First-principles data

Experimentally, SiC (phase not stated) has a bulk modulus of 224 GPa. With PBEsol, we obtain for SiC (R3̄m) a bulk elastic modulus of 199 GPa.
With SevenNet-0 (machine-learned potential), we obtain for LaSbO₄ (Cmc2₁) a bulk elastic modulus of 125 GPa.